| formula | symmetry | system | method | remark | result |
|---|---|---|---|---|---|
| CuBi3O6 | P2/m, no. 10 | - | PBEsol | - | hole mass (harmonic mean over directions) 1.714 m_e |
| Pb2CdBr6 | P-31m, no. 162 | - | LDA | - | hole mass (harmonic mean over directions) 0.645 m_e |
| chalcopyrite CuAlSe2 | I-42d, no. 122 | +3% biaxial strain in the (100) plane, other dimensions held | LDA | - | hole mass (harmonic mean over directions) 0.331 m_e; energy relative to the unstrained cell 18.74 meV/atom; mean in-plane stress, positive in tension 4.404 GPa |
| RbK4AgAs2 | R-3m, no. 166 | - | LAK | doubtful | hole mass (harmonic mean over directions) 1.120 m_e |
| PbGe2Cl6 | C2/m, no. 12 | - | vdW-DF-cx | - | hole mass (harmonic mean over directions) 6.914 m_e |
| fergusonite LuNbO4 | C2/c, no. 15 | -2% uniaxial strain along [010] | r2SCAN+SOC | doubtful | hole mass (harmonic mean over directions) 2.046 m_e |
| Pb3ZnSe3Te | Pmm2 | - | WC | doubtful: the gap is so narrow that the bands may be inverted | hole mass (harmonic mean over directions) 0.490 m_e |
| Ga3Al3Sb2PAs3 | Cm | +3% uniaxial strain along [100] | SCAN | - | hole mass (harmonic mean over directions) 0.161 m_e |
| NaHCl2 | Pnnm, no. 58 | +3% uniaxial strain along [010] | PBEsol | - | hole mass (harmonic mean over directions) 1.317 m_e; energy relative to the unstrained cell 1.024 meV/atom; uniaxial stress, positive in tension 0.575 GPa |
| Cs5AgO2Te | P4/mmm, no. 123 | - | PBEsol | doubtful | hole mass (harmonic mean over directions) 1.568 m_e |
| InGaSSe | Pmn2_1, no. 31 | -2% biaxial strain in the (001) plane | r2SCAN | - | hole mass (harmonic mean over directions) 0.614 m_e; energy relative to the unstrained cell 4.086 meV/atom; mean in-plane stress, positive in tension -1.253 GPa |
| Ba2Ni3O8 | C2/m, no. 12 | - | BEEF-vdW | doubtful | hole mass (harmonic mean over directions) 4.562 m_e |